Computed values

mercury zinc oxide HgZnO2 (Pna21)
functional: r²SCAN
cell volume per atom: 15.9 Å3/atom